Simulation summary

Calculations on TaMoN2 in P-3m1 with LAK (remark: doubtful: it includes the strain energy of another functional's geometry) yield an E_f of -0.65 eV per atom.

With PET-MAD-S 1.6 (machine-learned potential), we obtain for LiBi in P6_3/mmc an E_f of -0.21 eV per atom.

Calculations on Cs2SnBr4I2 in I4/mmm (on the lattice of Cs2SnCl4I2) with r2SCAN meta-GGA yield an average nearest-neighbor distance of 2.943 angstrom and an average Br-site bond length (first coordination sphere) of 2.638 angstrom.

With PET-OMAD-S (machine-learned potential), we obtain for PbZn4Te5 in R-3m a mean atomic volume of 24.5 Å3/atom.

Calculations on Mg2AgAlS4 in Ama2 with DFT-LDA (remark: doubtful: it includes the strain energy of another functional's geometry) yield an energy difference ΔE with respect to the I-42m ordered configuration of 28.29 meV/atom.

With HSE06 hybrid DFT, we obtain for NbWSi2C4 in P3m1 a N(E) within ~0.2 eV of EF of 0.238 states/eV per atom.

With HISS, we obtain for C13H10N4O5 in C2 (+3% (010) biaxial strain, out-of-plane dimension fixed) a theoretical band gap Eg of 3.42 eV.

Calculations on Rh3ReAs4 in Pm ((001) biaxial strain, ε = +2%) with vdW-DF-C09 yield a N(E) within ~0.2 eV of EF of 0.574 states/eV per atom.

Calculations on SiCl3 in R-3 ((0001) biaxial strain, ε = -0.8%) with HSE06+D3 yield a CBM effective mass of 1.60 mₑ.

With DFT (PBEsol), we obtain for Mo2Ru3 in P3m1 (-0.75% uniaxial strain along [0001]) a N(E) within ~0.2 eV of EF of 0.902 states/eV per atom, an energy difference ΔE with respect to the unstrained lattice of 1.289 meV/atom and a tension-positive uniaxial stress of -3.606 GPa.

With DFT (PBEsol), we obtain for Co2PdGeSi2 in P4/mmm (external pressure of 3 GPa) a magnetization M of 0.17 μB per atom.

Calculations on W8Co in I4/mmm with PET-OMat-S (machine-learned potential) yield a c44 of 117.0 GPa, an isotropic Poisson ratio (VRH) of 0.329, a polycrystalline P-wave velocity of 4.728 km/s, a transverse sound velocity vt of the polycrystalline aggregate of 2.387 km/s and a Debye temperature from elastic constants of 318.4 K.

Calculations on OF2 in Fm-3m with rev-vdW-DF2 yield an E_f of 1.14 eV per atom.

With AM05, we obtain for NaSrRhF6 in P312 a theoretical minimum direct energy gap of 2.046 eV.

Calculations on NpIr2Ge2 in I4/mmm with SevenNet-l3i5 (machine-learned potential) yield a compression modulus of 131 GPa.

With r2SCAN meta-GGA, we obtain for CsNaMnCl4Br2 in I-4m2 (remark: doubtful) a directional harmonic mean hole mass ⟨1/mh*⟩⁻¹ of 1.336 mₑ.